HSE06 predicts that substitutional Sr on the K site in KLaO2 [P6_3/mmc] (1 of 8 replaced) (remark: doubtful) has a total magnetization of the cell of 0.000 Bohr magnetons and a largest local magnetic moment (spin contribution) of 0.000 Bohr magnetons. HISS gives a sheet of CdI2 [R-3m] (2 layers) a CBM effective mass of 0.43 mₑ.